Computed values

crystal	theory	z(Ir) − z(top atoms of clean surface) [Å]	off-site relaxation distance of iridium [Å]	shortest d(Ir–Si) [Å]	shortest d(Ir–Ta) [Å]	net charge on iridium (Bader partitioning) [e]	maximum displacement of the host atoms [Å]
Si-terminated TaSi2(10-12) slab with Ir substituted at one Si site 0.4 Å below the surface	rev-vdW-DF2	-0.30	0.22	2.46	2.63	-1.15	0.52